Simulation summary

crystal  space group  case  functional  remark  ¹⁷O principal hyperfine coupling constant (smallest in magnitude) [MHz]  principal component of A(¹⁷O) with the second-largest magnitude [MHz]  principal component of A(¹⁷O) with the largest absolute value [MHz]  core contribution to the ¹⁷O Fermi contact term [MHz]
monoclinic hafnium oxide  P21/c, #14  Ca_{Hf}-S_{O}, charge +1, spin 1/2, on the O site with 3 Hf at a mean 2.08 Å, about C1 symmetry, nucleus: O with 1 S at 1.64 Å, 2 Hf at 2.19 to 2.26 Å and 1 Ca at 2.38 Å, 1.64 Å from the atom with the most spin  DFT-HSE06  this charge is never the stable one  3.29  7.27  -73.1  20.3